[r2SCAN+U] Pu2NaKBr8 in P2/m, No. 10: nearest neighbours (Pu–Br) = 2.83 Å, nearest neighbours (Na–Br) = 2.93 Å, nearest neighbours (K–Br) = 3.17 Å